Formula & Symmetry & Case & Theory & Remark & Result \\
\hline
O1-NiO$_2$ & P$\bar{3}$m1 & +2.4% shear strain between [1-100] and [0001] & MACE-MPA-0+D3(BJ) (machine-learned potential) & doubtful: it relaxed to a cell whose proportions differ from the given one's by over 8%; without LO-TO splitting & highest phonon wavenumber at q = 0 (without LO–TO splitting) 609 cm-1 \\
Ba$_2$Al$_2$O$_5$ & C2/m & - & EV93 & doubtful & hole eff. mass (directional harmonic avg.) 3.052 mₑ \\
Mg$_5$Se$_2$Te$_3$ & R3m & - & PET-MAD-S 1.6 (machine-learned potential) & - & single-crystal elastic constant C44 13.14 GPa; Voigt-Reuss-Hill Poisson ratio ν$_{VRH}$ 0.330; aggregate compressional wave velocity V$_P$ 4.079 km/s; isotropic aggregate V$_S$ 2.056 km/s; Debye temperature derived from elastic moduli 219.4 K \\
TiMoCN & I$\bar{4}$m2 & - & WC & - & density of states within about 0.2 eV of the Fermi energy 0.577 states/eV per atom \\